First-principles data

formula & system & functional & remark & result \\
\hline
pristine Ru(0001) compared with an amorphous Si3N4 surface carrying 4.3 NH2 and 4.3 NH groups per nm² & initial uptake of bis(ethylcyclopentadienyl)ruthenium after the inhibitor diethyl sulfide (100 Pa; a layer with a one-molecule gap in each cell wherever it stays), precursor at 10 Pa & transition-state theory on r²SCAN+rVV10 (no better than guessing on published processes) & this method missed its lab check on sticking probabilities; first steps on ideal surfaces, not a film's selectivity; one patch of a glass that a learned potential made; the slab has a lower form; this approach missed its lab check on selectivity; uptake on Ru(0001) is rough; uptake on Si3N4 is rough & log10(R_Ru(0001)/R_Si3N4) for uptake at 150 °C 24.2; log10(R_Ru(0001)/R_Si3N4) for uptake at 250 °C 20.5; log10(R_Ru(0001)/R_Si3N4) for uptake at 350 °C 17.6 \\
one Cr atom on free-standing graphene with a four-atom hole (one C and its three neighbours) whose 6 rim atoms each carry one H & where it lands, in a periodic sheet of 74 atoms & r²SCAN+rVV10 & - & adatom-side work function 4.06 eV \\
surface reaction TaNF4(ads) → TaF4(ads) + N(ads) on ε-TaN(10-11) with N termination & - & harmonic transition-state theory on RPBE//rev-vdW-DF2 & the saddle has no imaginary mode on a rigid slab; the barrier may be too low, as DFT didn't follow the whole path & log10 of the forward rate coefficient in s⁻¹ at 200 °C -2.4; log10 of the forward rate coefficient in s⁻¹ at 300 °C 0.3; log10 of the forward rate coefficient in s⁻¹ at 400 °C 2.1; log10 of the reverse reaction rate per site in s⁻¹ at unit coverages and 300 °C 4.6 \\
In2O3 in the amorphous state & In atom (with a share of the trapped electrons; neighbours O at 2.18, 2.19, 2.20 and 2.25 Å; nearest metal In at 3.04 Å; 2.29 Å from the defect) at interstitial H (charge -1; as a hydroxyl; nearest metals In at 2.3 Å, In at 2.6 Å, In at 2.7 Å, In at 2.8 Å and In at 3.0 Å) & LAK on r²SCAN geometries & such values missed their lab check, which had only other elements; a learned potential made the glass; it may ionize in a larger cell; metals trap two of the electrons, and in HSE06 such forms are almost never as stable as charge +1; includes a lasting rearrangement of the glass & nuclear quadrupole interaction constant C_Q(¹¹⁵In) -125 MHz; EFG asymmetry parameter η 0.56 \\